Computed values

With r²SCAN+rVV10//rev-vdW-DF2, we obtain for the Ru(10-15) surface reaction cyclo[C(CCH)CCHCHCHCH](ad) → cyclo[C(C)CCHCHCHCH](ad) + CH(ad) (remark: the same calculation in rev-vdW-DF2 missed its lab check) an activation energy from the adsorbed reactant of 0.96 eV.

Calculations on CH* → C* + H* on Mo(111) with r²SCAN+rVV10//rev-vdW-DF2 (remark: the same calculation in rev-vdW-DF2 missed its lab check) yield an activation energy from the adsorbed reactant of 0.78 eV.

With optB88-vdW//rev-vdW-DF2, we obtain for WO(OH)(ads) → WO(ads) + OH(ads) on Si-terminated t-WSi₂(112) (remark: the same calculation in rev-vdW-DF2 missed its lab check) an activation energy from the adsorbed reactant of 0.44 eV.

With r²SCAN+rVV10//rev-vdW-DF2, we obtain for the Al(CH₃)F* → AlF* + CH₃* step on the Al-terminated (110) facet of γ-TiAl (remark: the same calculation in rev-vdW-DF2 missed its lab check; only an estimate, as no saddle converged; the slab's lower magnetic state isn't used; the top lies below the separated reactants or products) an activation energy from the adsorbed reactant of 0.60 eV.

With r²SCAN+rVV10//rev-vdW-DF2, we obtain for the reaction Al(CH3CH(CH2)CH3)3F* → Al(CH3CH(CH2)CH3)2F* + CH3CH(CH2)CH3* on Al/Ir-terminated IrAl(110) (remark: the same calculation in rev-vdW-DF2 missed its lab check; a bond is so stretched that an adsorbate may be little more than its pieces; the barrier may be far too high, as the path may not begin at the reactant's lowest pose; the path may not begin at the reactant's pose) an activation energy from the adsorbed reactant of 0.85 eV.

Calculations on the reaction Ir(acac)(CO)* → Ir(acac)* + CO* on Ir(211) (acac: acetylacetonate) with optB88-vdW//rev-vdW-DF2 (remark: the same calculation in rev-vdW-DF2 missed its lab check) yield an activation energy from the adsorbed reactant of 0.16 eV.

With RPBE//rev-vdW-DF2, we obtain for SiCl₃OCH₃* → CH₃O* + SiCl₃* on Si-terminated TaSi₂(10-12) (remark: DFT didn't follow the whole path; the reactant is unbound in this method, so this means little) an activation energy from the adsorbed reactant of 0.83 eV.

With rev-vdW-DF2, we obtain for cyclo[CH₂CH₂CH₂CH₂CH₂]* → cyclo[CH₂CH₂CH₂CH₂CH]* + H* on Rh(211) (remark: this method missed its lab check) an activation energy from the adsorbed reactant of 0.33 eV and an E_TS relative to the gas-phase reactant of -0.37 eV.

With RPBE//rev-vdW-DF2, we obtain for splitting of CH₃C(C)(CH₃)NH₂* into co-products CH₃C(C)CH₃* and NH₂* on the (111) face of nickel an activation energy from the adsorbed reactant of 1.15 eV.

With r²SCAN+rVV10//rev-vdW-DF2, we obtain for CH₃CH(CH₂)CH₃* → CH₃C(CH₂)CH₃* + H* on Al/Ni-terminated NiAl(110) (remark: the same calculation in rev-vdW-DF2 missed its lab check) an activation energy from the adsorbed reactant of 0.73 eV.

With r²SCAN+rVV10//rev-vdW-DF2, we obtain for the reaction Hf(N(CH3)2)* → Hf* + N(CH3)2* on Si-terminated HfSi(210) (axes b < c < a) (remark: the same calculation in rev-vdW-DF2 missed its lab check) an activation energy from the adsorbed reactant of 1.63 eV.

With r²SCAN+rVV10//rev-vdW-DF2, we obtain for *CHOH → *CH + *OH on β-Mo₂N(001) (Mo/N-terminated) (remark: the same calculation in rev-vdW-DF2 missed its lab check; the program warned about an electronic state; the saddle has no imaginary mode on a rigid slab) an activation energy from the adsorbed reactant of 0.22 eV.

Calculations on the MoSi₂(110) surface step MoO(OH)(a) → MoO₂(a) + H(a) (tetragonal phase, Mo/Si-terminated) with rev-vdW-DF2 (remark: this method missed its lab check) yield an activation energy from the adsorbed reactant of 0.87 eV.

With optB88-vdW//rev-vdW-DF2, we obtain for the reaction AlH3(N(CH3)3)* → AlH2(N(CH3)3)* + H* on Al/Rh-terminated RhAl(110) (remark: the same calculation in rev-vdW-DF2 missed its lab check; it probably has a faster way to split) an activation energy from the adsorbed reactant of 0.08 eV and an E_TS relative to the gas-phase reactant of -2.95 eV.

With r²SCAN+rVV10//rev-vdW-DF2, we obtain for the reaction SiN(CH3)2* → N(CH3)2* + Si* on Si-terminated C54-TiSi2(111) (remark: the same calculation in rev-vdW-DF2 missed its lab check; the surface itself rearranges) an activation energy from the adsorbed reactant of 0.45 eV.

Calculations on the reaction CH2CCHCCH* → CHCCHCCH* + H* on Al/Co-terminated CoAl(110) with r²SCAN+rVV10//rev-vdW-DF2 (remark: the same calculation in rev-vdW-DF2 missed its lab check; the slab's lower magnetic state isn't used) yield an activation energy from the adsorbed reactant of 0.40 eV and an E_TS relative to the gas-phase reactant of -4.65 eV.

Calculations on the reaction MoO(OH)* → MoO* + OH* on Si-terminated Mo5Si3(110) with optB88-vdW//rev-vdW-DF2 (remark: the same calculation in rev-vdW-DF2 missed its lab check; only an estimate, as no saddle converged) yield an activation energy from the adsorbed reactant of 0.45 eV.

With rev-vdW-DF2, we obtain for CH₂CHCCH* → CHCHCCH* + H* on Co/Si-terminated CoSi₂(110) (remark: this method missed its lab check) an activation energy from the adsorbed reactant of 0.71 eV and an E_TS relative to the gas-phase reactant of -2.08 eV.

Calculations on the reaction Al(N(CH3)2)2F* → Al(N(CH3)2)F* + N(CH3)2* on Al-terminated RuAl(100) with r²SCAN+rVV10//rev-vdW-DF2 (remark: the same calculation in rev-vdW-DF2 missed its lab check) yield an activation energy from the adsorbed reactant of 1.53 eV and an E_TS relative to the gas-phase reactant of -2.18 eV.

With optB88-vdW//rev-vdW-DF2, we obtain for CH₃CO* → CH₃C* + O* on Ni/Si-terminated NiSi(111) (remark: the same calculation in rev-vdW-DF2 missed its lab check) an activation energy from the adsorbed reactant of 0.57 eV.

With rev-vdW-DF2, we obtain for BBB_ad → B2_ad + B_ad on δ-Ni₂Si (100) (Ni-terminated, axes b < a < c) (remark: this method missed its lab check; the saddle has no imaginary mode on a rigid slab; the surface itself rearranges) an activation energy from the adsorbed reactant of 0.68 eV.

With RPBE//rev-vdW-DF2, we obtain for the reaction CHCHCHCHCHCHCHC* → CHCHCHCH* + CHCHCHC* on Al-terminated θ-CuAl2(001) an activation energy from the adsorbed reactant of 1.50 eV.

With optB88-vdW//rev-vdW-DF2, we obtain for the reaction SiCl2CH3* → SiClCH3* + Cl* on Si-terminated ZrSi2(021) (axes c < a < b) (remark: the same calculation in rev-vdW-DF2 missed its lab check; the barrier may be too low, as DFT didn't follow the whole path) an activation energy from the adsorbed reactant of 0.47 eV.

Calculations on the elementary step CCN* → CN* + C* on CoSi(100) with mixed Co/Si termination with RPBE//rev-vdW-DF2 yield an activation energy from the adsorbed reactant of 1.62 eV.